Calculated properties

| crystal | system | functional | remark | result |
|---|---|---|---|---|
| freestanding (-101)-oriented monoclinic ZrO2 (P21/c) thin film with a thickness of 8 cation layers | HCl coverage of 3 per 35 Å² on each side | r²SCAN+rVV10 | not checked against measurements | average bond distance in metal layer 1 counting inward from the surface (mean of top and bottom) 2.248 Å; average bond distance in metal layer 2 counting inward from the surface (mean of top and bottom) 2.136 Å; average bond distance in metal layer 3 counting inward from the surface (mean of top and bottom) 2.138 Å; average bond distance in metal layer 4 counting inward from the surface (mean of top and bottom) 2.141 Å |
| free-standing (010) slab of nonpolar orthorhombic (Pbcn) HfO2 with 2 cation layers | pristine surface, indexed using lattice parameters 4.9, 5.7 and 5.2 Å | r²SCAN+rVV10 | not checked against measurements | average bond distance in metal layer 1 counting inward from the surface (mean of top and bottom) 2.028 Å |